CoAg [R-3m]
functional: MACE-MPA-0 (machine-learned potential)
cell volume per atom: 14.6 Å³ per atom

ZrWN2 [P-3m1]
functional: PBE
D(E) averaged from about 0.2 eV below to about 0.2 eV above E_F: 0.284 states/eV per atom
average v_F: 3.946 10⁵ m/s

Nb2Ti3N5 [I4/mmm], +3% uniaxial strain along [100], other dimensions held
functional: r²SCAN
D(E) averaged from about 0.2 eV below to about 0.2 eV above E_F: 0.465 states/eV per atom
energy difference ΔE with respect to the unstrained lattice: 13.86 meV per atom
uniaxial stress σ (positive in tension): 14.46 GPa

MnFePtNi [Pmmm], -3% uniaxial strain along [100]
functional: LDA
net magnetization: 1.75 μB/atom

Co6GeSi5 [Pmm2]
functional: PBEsol
cell volume per atom: 11.1 Å³ per atom

Na12Au2CuAgO8 [Amm2], -3% biaxial strain in the (001) plane
functional: PBE
energy difference ΔE with respect to the unstrained lattice: 9.866 meV per atom
⟨σ_∥⟩ (tension positive): -3.071 GPa

TiMoPt2Ni2 [C2/m], -1% biaxial strain in the (001) plane
functional: PBE
cell volume per atom: 13.9 Å³ per atom

LaLuO2S [P3m1], +0.75% biaxial strain in the (0001) plane
functional: PBE
energy difference ΔE with respect to the unstrained lattice: 0.966 meV per atom
⟨σ_∥⟩ (tension positive): 0.996 GPa